First-principles data

With r²SCAN+rVV10, we obtain for the Al2AsBi(102) surface (#122) a specific surface energy of 0.74 J m-2.